Computed values

Task: estimate the PBEsol ΔSCF on HSE06 geometries result for a Ga atom (bonded to 3 N at 1.96 to 1.97 Å and 1 Ga at 2.85 Å; 1.9 Å from the defect's centre; 3.7 Å into the GaN from the interface) at an N vacancy (charge 0; spin moment 1 μB; 4.4 Å into the GaN from the interface) in a stack of SiO₂/GaN(11̄00) (remark: atoms' shifts narrowly missed their lab check; one small model of the interface).
Answer: initial-state Ga 2p binding energy shift relative to the same atom in the defect-free structure 0.31 eV and ΔE_B^final(Ga 2p), screening term only, vs. the same atom without the defect -0.53 eV

Q: What does r2SCAN molecular dynamics give for the recoil ejection of N from the surface of NH₂/NH-terminated amorphous Si₃N₄ after structural rearrangement (N bonded to 3 Si atoms of the slab and 2.80 Å lower than the highest atom, initial velocity along the outward normal, 1.16 nm² supercell, T = 0 K) (remark: not checked against measurements; a learned potential made the glass)?
A: The E_th for recoil ejection is 11.5 eV and the recoil threshold in units of the frozen-atom removal energy is 1.18.

Task: estimate the rev-vdW-DF2 result for the reaction AlH2(Me-amd)* → AlH2* + Me-amd* on Al/Cu-terminated θ-CuAl2(101) (Me-amd: N,N'-dimethylacetamidinate) (remark: this method missed its lab check).
Answer: intrinsic activation energy of the surface step, from the adsorbed reactant 0.37 eV and transition-state energy referenced to the vapor-phase reactant -1.23 eV

Q: What does r2SCAN ΔSCF on r2SCAN+rVV10 geometries give for a Cl atom (in Cl3Hf; bonded to Hf; Cl-Hf 2.38 Å; one of 2 alike) of the adsorbed product of the step S-H* + HfCl4 → S-HfCl3* + HCl on Ge(100)-(2×1):H,SH with one of each on every dimer and all SH along the same edge of the row (at a coverage of 0.78/nm²) (remark: not checked against measurements; the product may have lower forms)?
A: The Cl 2p3/2 binding energy shift relative to Cl bonded to Hf in gas-phase HfCl₄ is -2.55 eV, the initial-state contribution to the chlorine 2p3/2 chemical shift from chlorine bonded to hafnium in HfCl₄ vapour is -0.76 eV and the core-hole screening part of the Cl 2p3/2 CLS relative to Cl bonded to Hf in an isolated HfCl₄ molecule is -1.79 eV.

Task: estimate the ωB97M-V/SMD//B3LYP-D4 result for the second intermediate in the aqueous cleavage of the Ge-Ge bond of Ge(OGeH3)3-GeH3 (a cluster model of germanium under its native oxide) by HF (3 further explicit waters, etchant at 1 mol/L, associative path; at this point: with the bond broken and a new group on the center).
Answer: intrinsic atomic orbital (IAO) charge on the Ge center 1.80 e, partial charge on the leaving germanium from intrinsic atomic orbital analysis -0.38 e and Ge-F Wiberg bond order (new bond) 0.61

Task: estimate the rev-vdW-DF2//r2SCAN+rVV10 result for SiH₂I₂ on the fluorinated (111) surface of bixbyite In₂O₃ carrying 3.4 bridging F atoms per nm² (coverage 0.56 per nm², reacted: split into SiH2I (on O) and I (on In), 1 I-Si bond opened) (remark: not checked against measurements; other products may be lower).
Answer: adsorption energy of the reacted state relative to the gas-phase molecule (negative if exothermic) -2.21 eV

Q: What does r²SCAN give for cleavage on the (10-10) plane of SiC (space group P63mc) (6H polytype, a cut that shares one atomic plane's atoms between the two sides, with Si and C outermost on both sides) (remark: this cut was chosen for its relaxed work, and a flat one may break fewer bonds)?
A: The energy per unit area to pull the two half-crystals rigidly apart by 1.05 Å is 4.947 J m-2, the energy per unit area to pull the two half-crystals rigidly apart by 1.4 Å is 6.318 J m-2, the energy per unit area to pull the two half-crystals rigidly apart by 1.9 Å is 7.261 J m-2, the energy per unit area to pull the two half-crystals rigidly apart by 2.6 Å is 7.578 J m-2 and the energy per unit area to pull the two half-crystals rigidly apart by 3.6 Å is 7.624 J m-2.

Task: estimate the GGA-PBEsol result for Nb (space group #229) (sheared along [11̄0] on (110), cell otherwise free to relax) (remark: not checked against measurements; in r2SCAN an instability sets in before the peak).
Answer: engineering shear strain at peak shear stress 20 %

Task: estimate the r2SCAN on HSE06 geometries result for Sr on Ga's site in β-Ga2O3 (space group C2/m) (charge +2, spin 3/2, on the Ga site with 6 O at a mean 2.00 Å, about Cs symmetry, nucleus: O with 3 Ga at 1.92 to 2.07 Å, 5.18 Å from the atom with the most spin) (remark: a lower, rearranged state exists; a state with opposed spins is lower; the ground state is unsure).
Answer: C_Q(¹⁷O) -2.70 MHz and local spin population from Voronoi analysis 0.415 electrons

Q: What does TASK on r2SCAN+rVV10 geometries give for the 2H polytype of MoTe₂ (P63/mmc) with arsenic replacing 6.25% of the tellurium (1.6×10²¹ dopant atoms per cm³) (layered bulk, periodic dopants (q = 0), undoped r2SCAN+rVV10 cell, w/o SOC) (remark: not checked against measurements; its carriers are neither clearly free nor bound)?
A: The change in CBM energy due to doping, with the host atom cores as reference is 0.076 eV, the retained spectral weight at the conduction band minimum (CBM) is 92 % and the fraction of the conduction band edge state on arsenic is 0.4 %.

Task: estimate the r²SCAN result for the Si-Ta pair (SiHf–TaHf) in monoclinic HfO₂ (space group #14) (in the q = -1 charge state) (remark: such values missed their lab check).
Answer: O 1s binding energy shift from the defect-free crystal in the initial-state approximation, for one atom 1.4 Å from the defect centre (lower value of 2 site types at this distance) -0.40 eV, O 1s BE shift vs. defect-free bulk in the initial-state approximation (single atom 1.4 Å from the defect centre, higher-valued of 2 environments at this distance) -0.33 eV, initial-state O 1s core-level binding energy shift relative to the pristine crystal for an atom 2.6 Å from the defect center -0.03 eV, O 1s core-electron binding energy shift ΔCEBE referenced to defect-free bulk (initial-state model, mean of 2 atoms at a distance of 3.0 Å from the defect centre) -0.04 eV, O 1s binding energy shift from the defect-free crystal in the initial-state approximation, for one atom 3.1 Å from the defect centre (lower value of 2 site types at this distance) -0.14 eV and O 1s BE shift vs. defect-free bulk in the initial-state approximation (single atom 3.1 Å from the defect centre, higher-valued of 2 environments at this distance) 0.08 eV

Q: What does GGA-PBEsol give for diffusion of Si along the Σ3 (111) symmetric tilt grain boundary with a [11̄0] tilt axis in bcc Mo (remark: the same calculation in r2SCAN missed its lab check)?
A: The energy barrier for Si interstitial or interstitialcy migration along [11̄0] is 1.80 eV and the energy barrier for Si interstitial or interstitialcy migration along [112̄] is 1.80 eV.

Q: What does r2SCAN with semicore states give for a Zn atom (bonded to 4 O at 1.92 to 2.10 Å) (the lower in coupling of 2 such) in gallium zinc oxide (amorphous, 1 Ga per 2 Zn) (pristine structure from quench run 6) (remark: such values missed their lab check; a learned potential made the glass)?
A: The ⁶⁷Zn quadrupolar coupling constant C_Q is -12.0 MHz.

Task: estimate the HSE06 ΔSCF on r2SCAN+rVV10 geometries result for a C atom (in a molecule with no bond to the surface; bonded to 2 H, N and C) of intact adsorbed HNEtMe on α-cristobalite SiO2(101) with 4.9 single silanols per nm² (coverage 0.61 per nm²) (remark: its lab check passed, but had no case like this; at best metastable, as a reacted form is lower).
Answer: C 1s binding energy (referenced to the vacuum level of the adsorbate-free surface, calibrated to one measured line) 291.66 eV

Task: estimate the r2SCAN with HSE06 band edges result for P at the Zn position (PZn) in Zn₇MgSe₈ (space group #216) (ordered-alloy host, Wyckoff position 24g, coordinated by 4 Se atoms (mean bond length 2.46 Å)).
Answer: lowest stable charge state -1 e

Task: estimate the r2SCAN+rVV10 result for the reaction Si-O + H2 → Si-H + H-O of one molecule with one Si-O bond in Hf₂Si₂O₅N₂ in the amorphous state (at one 1.64 Å bond picked for a low transition state, with the attacked Si bonded to 3 O and 1 N, and the leaving O to 1 Si and 2 Hf at angles of 90° and 138° to the bond, at the transition state) (remark: a learned potential made the glass; other bonds change too; the attacked bond doesn't fully break).
Answer: Bader effective charge of the Si being attacked 3.18 e, net Bader charge on the departing O -1.47 e, net atomic charge of the molecule's attacking H from Bader analysis -0.55 e and partial charge (Bader) on the transferred H 0.52 e

Q: What does rev-vdW-DF2 give for the band of the Si-H stretch of SiH2 bonded to N and O (the lower in wavenumber of 2 such; one mode per cell) at the reacting site before the step O-SiH2(NEt2)* + H2O → O-SiH2(OH)* + HNEt2 (earlier: SiH2(NEt2)2 binds at O-H and loses NEt2 as HNEt2) on amorphous InGaZnO₄ with a surface OH density of 6.9 nm⁻² (cell covering 1.2 square nanometres) (remark: not checked against measurements; one small patch, and a learned potential made the glass)?
A: The I_IR per cell (E ⊥ surface) is 40 km/mol.

Task: estimate the r2SCAN molecular dynamics result for one impact of a neutral 25 eV H atom on WS₂ monolayer (perpendicular impact aimed 0.49 Å off the topmost S and 1.42 Å off W 1.6 Å under the top, slab held at 0 K, depths counted downward from the highest host atom, negative above it) (remark: the pseudopotentials make the closest collision's repulsion too low; one trajectory, not a mean).
Answer: E_k(slab) after 0.1 fs 0.00 eV, E_k(slab) after 1 fs 0.00 eV, E_k(slab) after 2 fs 0.00 eV, E_k(slab) after 2.9 fs 0.00 eV, E_k(slab) after 4.1 fs 0.55 eV and E_k(slab) after 5.2 fs 1.11 eV

Q: What does PBEsol ΔSCF on HSE06 geometries give for a Ge atom (bonded to 3 Si at 2.39 to 2.47 Å; 2.1 Å from the defect's centre; 7.4 Å into the Si0.75Ge0.25 from the interface) at a Ge vacancy (charge -1; spin moment 1 μB; 6.3 Å into the Si0.75Ge0.25 from the interface) in a stack of SiO₂/Si₀.₇₅Ge₀.₂₅(001) system with the in-plane lattice parameter fixed to that of Si (remark: atoms' shifts narrowly missed their lab check; one small model of the interface; the alloy is an ordered stand-in; the mean of any spin-split line)?
A: The Ge 2p binding energy minus its average over interior sites of the Si₀.₇₅Ge₀.₂₅ without the defect is -0.75 eV.

Q: What does rev-vdW-DF2 give for TaCl₅ adsorbed on the Si-terminated TaSi₂(101̄2) surface pre-covered by 13.8 H nm⁻² (1.53 nm² of surface per periodic cell) (remark: this method missed its lab check on clean surfaces)?
A: The chemisorption or physisorption energy (negative if bound) is -0.95 eV.

Task: estimate the r²SCAN result for an O atom (bonded to 3 In and 1 Ga; 3.42 Å from the defect) at interstitial H (charge -1; as a hydroxyl; nearest metals Ga at 2.3 Å, Ga at 2.6 Å, In at 2.6 Å, In at 2.9 Å and Ga at 3.1 Å) in indium gallium oxide (amorphous, 1 In per 1 Ga) (remark: such values missed their lab check; a learned potential made the glass; metals trap two of the electrons, and in HSE06 such forms are almost never as stable as charge +1; includes a lasting rearrangement of the glass).
Answer: ¹⁷O QCC (C_Q) 1.66 MHz and asymmetry parameter η of the electric field gradient tensor 0.66

Task: estimate the RPBE-D3//r2SCAN+rVV10 result for CF₂/AlN(101̄0) with Al–F capping on every top Al and N–H capping on every top N (coverage 1.08 per nm², reacted: CF3 (with F from the surface, on Al)) (remark: not checked against measurements; other products may be lower).
Answer: adsorption energy of the reacted state relative to the gas-phase molecule (negative if exothermic) -0.23 eV

Task: estimate the r2SCAN+rVV10 result for the reaction Si-N + CH3OH → Si-OCH3 + H-N of one molecule with one Si-N bond in SiOCN glass (H atomic fraction 11%, model stoichiometry Si₄₀O₄₀N₁₈C₁₀H₁₄) (for one typical Si–N bond of length 1.74 Å, Si bound to 2 O and 2 N, departing N bound to 3 Si, Si–N–Si angles of 107° and 124° to this bond) (remark: the glass is a bond-switching model).
Answer: ZPE correction to the energy of the unreacted molecule next to the bond (relative to the free gas and bare glass) 0.05 eV, ZPE correction to the barrier measured from the separated reactants (free gas and empty glass) 0.00 eV and ZPE correction to ΔE_rxn (relative to the separated gas molecule and glass) 0.13 eV

Q: What does TASK give for V_O + S near the interface of a-La₂O₃ on a-SiO₂ (1.8 Å from interface 1 on the amorphous La₂O₃ side) (remark: one site in one model; the passivant doesn't stay bonded at the defect; the defect moves or rebonds away from this site; includes a wider rearrangement of the stack; an unsure charge correction; its depth differs with its charge; the same calculation in HSE06 missed its lab check)?
A: The defect level (+6/+2) above E_V of a-La₂O₃ is 1.63 eV.